Simulation summary

Within r2SCAN, Sc8CS3 (R-3m) is found to have an unscreened plasma frequency of 2.00 eV, a Fermi velocity v$_F$ (rms) of 2.53 ×10⁵ m/s, a bulk resistivity × electron mean free path of 35.1 ×10⁻¹⁶ Ω m², a minimum plasma energy ħω_p of 1.67 eV, a largest principal plasma frequency of 2.14 eV and a ρ × λ (best axis) of 32.1 ×10⁻¹⁶ Ω m².